Q: What does r²SCAN give for a (010) slab of orthorhombic In1 N1 O1 Zn1 in Pmc2<sub>1</sub> (17.4 Å thick)?
A: The surface energy γ is 1.73 J/m^2.

Q: What does PBEsol give for a (100) slab of tetragonal Au2 Pd5 V1 in I4/mmm (5.9 Å thick)?
A: The surface energy γ is 1.84 J/m^2.

Task: estimate the PET-OMAD-S (machine-learned potential) result for the (110) surface of BaGeP2 in I-42d (15.2 Å film).
Answer: surface energy γ 0.51 J/m^2

Task: estimate the PET-OMat-S (machine-learned potential) result for a (101) slab of tetragonal Al4 V2 Y1 in I4/mmm (8.2 Å thick).
Answer: surface energy γ 1.62 J/m^2

Task: estimate the PBEsol result for a (001) slab of orthorhombic I3 In2 Na1 in Immm (7.2 Å thick).
Answer: surface energy γ 0.17 J/m^2

Task: estimate the PBEsol result for a (110) slab of tetragonal Ni2 Pd1 Sc3 in P4/mmm (4.5 Å thick).
Answer: surface energy γ 1.33 J/m^2

Task: estimate the HISS result for a (010) slab of orthorhombic Mo3 Nb1 Ti2 in Amm2 (4.4 Å thick) (remark: doubtful: it includes the strain energy of another functional's geometry).
Answer: surface energy γ 2.76 J/m^2

Task: estimate the SOGGA result for a (11-20) slab of rhombohedral Au1 Pt2 Ru1 in R-3m (8.3 Å thick) (remark: doubtful: it includes the strain energy of another functional's geometry).
Answer: surface energy γ 2.43 J/m^2

Task: estimate the HSE06 result for the (11-20) surface of La2GaAl2Ge in P-6m2 (6.5 Å film) (remark: doubtful: it includes the strain energy of another functional's geometry).
Answer: surface energy γ 1.28 J/m^2

Q: What does PBEsol give for the (100) surface of Cs2CaI4 in I4/mmm (6.0 Å film)?
A: The surface energy γ is 0.10 J/m^2.

Task: estimate the EAM (force field) result for a (111) slab of L12 zirconium trialuminide (7.1 Å thick).
Answer: surface energy γ 1.01 J/m^2

Task: estimate the HSE06 result for a (110) slab of tetragonal Ir1 Rh1 Ti4 in P4/mmm (8.6 Å thick) (remark: doubtful: it includes the strain energy of another functional's geometry).
Answer: surface energy γ 2.38 J/m^2

Task: estimate the MACE-MPA-0 (machine-learned potential) result for a (10-10) slab of hexagonal As1 Pd1 Rh1 in P-62m (16.7 Å thick).
Answer: surface energy γ 1.17 J/m^2

Q: What does BEEF-vdW give for a (100) slab of tetragonal Ge1 La1 Ta1 in P4/nmm (6.1 Å thick) (remark: doubtful: it includes the strain energy of another functional's geometry)?
A: The surface energy γ is 1.57 J/m^2.

Q: What does MACE-MPA-0 (machine-learned potential) give for a (110) slab of tetragonal Al1 Co2 W1 in P4/mmm (3.8 Å thick)?
A: The surface energy γ is 2.37 J/m^2.

Task: estimate the PBEsol result for a (110) slab of orthorhombic Cu1 Pd2 Pt1 in Cmcm (10.8 Å thick).
Answer: surface energy γ 2.20 J/m^2